DFT results

Within PET-MAD-S 1.6 (machine-learned potential), InGa2Al2Sb5 [I-4m2] is found to have a shear modulus (VRH average) of 25.38 GPa, a Young's modulus E in the Hill approximation of 64.72 GPa, a single-crystal elastic constant C11 of 86.58 GPa, a single-crystal elastic constant C12 of 20.06 GPa, a single-crystal elastic constant C13 of 36.81 GPa and a single-crystal elastic constant C33 of 70.73 GPa.
Within TPSS, SrLaCo2N2 [No. 115] (constrained to the SrLaRh2N2 lattice) is found to have a density of states within about 0.2 eV of the Fermi energy of 0.552 states/eV per atom, a spin polarization ratio near the Fermi energy of -79.49 % and a maximum spin magnetic moment on a single atom of 1.520 Bohr magnetons.